monoclinic hafnium oxide (No. 14), F-Nb pair (F(i)–Nb(Hf)), charge -1, spin 1/2, about C1 symmetry, nucleus: O with 1 Nb at 2.04 Å, 2 Hf at 2.09 to 2.15 Å and 1 F at 2.26 Å, 2.04 Å from the atom with the most spin
functional: PBEsol on HSE06 geometries
isotropic ¹⁷O hyperfine constant A_iso: 1.38 MHz
uniaxial hyperfine constant b of the oxygen-17 nucleus (A∥ = a + 2b): -4.50 MHz
e²qQ/h for ¹⁷O: 3.07 MHz
net spin within the atom's Voronoi cell: 0.029 electrons